{"compound": "La3RuPb", "space_group": "Pm-3m", "method": "SOGGA", "incompressibility [GPa]": 58}
{"compound": "C17H13F3O5S", "space_group": "P-1, triclinic", "system": "under 2 GPa pressure", "method": "DFT-LDA", "calculated electronic band gap [eV]": 1.40}
{"compound": "AuKTeSe2", "space_group": "C2/c, monoclinic", "method": "HSE", "CBM effective mass [m₀]": 0.28}
{"compound": "Sr2Cu3O5", "space_group": "Immm", "method": "GGA-PBEsol", "lattice constant a [Å]": 3.410, "b lattice parameter [Å]": 3.914, "unit cell dimension c [Å]": 18.35, "crystallographic density Dx [g/cm³]": 6.045, "average distance from each atom to its closest neighbor [Å]": 2.071}
{"compound": "SnHfO4", "space_group": "P-4m2, tetragonal", "system": "under 6 GPa pressure", "method": "r²SCAN", "CBM effective mass [m₀]": 0.32}
{"compound": "Ag2TiCl6", "space_group": "R-3", "system": "on the lattice of Ag2ZrCl6", "method": "RS-DDH", "calculated direct gap Eg,dir [eV]": 3.077}
{"compound": "O", "space_group": "Cmcm, orthorhombic", "method": "r²SCAN+D3(BJ)", "mean atomic volume [Å³/atom]": 12.0}
{"compound": "VNbCu2O6", "space_group": "R3, rhombohedral", "system": "uniaxial strain ∥ [0001]: -4.5%, transverse dimensions constant", "method": "mBJ", "CBM effective mass [m₀]": 2.27}
{"compound": "C6H5IN2", "space_group": "P-1", "system": "at 4 GPa", "method": "rVV10", "CBM effective mass [m₀]": 1.19}
{"compound": "AlHfS2", "space_group": "R-3m, rhombohedral", "system": "in the HfInS2 lattice", "method": "GGA-PBEsol", "incompressibility [GPa]": 17}
{"compound": "CuCo4Se8", "space_group": "F-43m, cubic", "system": "under biaxial strain of -1% in the (111) plane", "method": "GAM", "mean atomic volume [Å³/atom]": 20.1}
{"compound": "AgF", "system": "sheet, +2% biaxial strain in its plane", "method": "r²SCAN", "EA [eV]": 5.17}
{"compound": "BaSrFe2O6", "space_group": "P4/mmm", "system": "spins up-up-down", "method": "HSE", "remark": "doubtful", "total magnetic moment per atom [Bohr magnetons per atom]": 0.24}
{"compound": "Be2Hg2S3Te", "space_group": "Cm, monoclinic", "method": "GGA-PBEsol", "ΔHf [eV atom⁻¹]": -0.42}
{"compound": "Ni2Pd3", "space_group": "C2/c, monoclinic", "system": "FM ordering", "method": "GGA-PBEsol", "total magnetic moment per atom [Bohr magnetons per atom]": 0.51}
{"compound": "CuBaAs", "space_group": "I4_1md, tetragonal", "method": "GGA-PBEsol", "lattice constant a [Å]": 4.402, "unit cell dimension c [Å]": 14.82, "crystallographic density Dx [g/cm³]": 6.377, "average distance from each atom to its closest neighbor [Å]": 2.750}
{"compound": "NpO2F2", "space_group": "R-3m, rhombohedral", "system": "[11-20] axis strained uniaxially by +2%", "method": "MACE-MPA-0+D3(BJ) (machine-learned potential)", "mean atomic volume [Å³/atom]": 15.6}
{"compound": "Al2CaSb2", "space_group": "R-3m, rhombohedral", "method": "PET-OMAD-S (machine-learned potential)", "incompressibility [GPa]": 48}
{"compound": "Co3Ir", "space_group": "Imm2, orthorhombic", "system": "under biaxial strain of -0.8% in the (001) plane", "method": "HSE", "remark": "doubtful: the cells may be in different spin or electronic states, so their differences needn't come from the stated change", "total magnetic moment per atom [Bohr magnetons per atom]": 1.67}
{"compound": "ZrPt6Cu", "space_group": "P4/mmm", "system": "at 16 GPa", "method": "HSE12s", "calculated electronic band gap [eV]": 0.00}
{"compound": "Ga2Ir", "space_group": "C2/m, monoclinic", "method": "MACE-MPA-0 (machine-learned potential)", "remark": "without LO-TO splitting", "maximum zone-center phonon frequency (no LO-TO splitting) [1/cm]": 224}
{"compound": "Pb2Sn2HgS5", "space_group": "Cm", "system": "Cm order with 62% unlike pairs", "method": "HSE", "calculated electronic band gap [eV]": 1.08}
{"compound": "Mo5S6", "space_group": "P-31c, trigonal", "method": "GGA-PBEsol", "remark": "doubtful", "ΔHf [eV atom⁻¹]": -0.64}
{"compound": "MnMoFe2As4", "space_group": "Pm", "method": "PET-OMat-S (machine-learned potential)", "incompressibility [GPa]": 130}